At the DFT (PBE) level, VMn₆Sn₆ (P6/mmm, No. 191) shows a largest spin moment on one atom of 2.370 μB.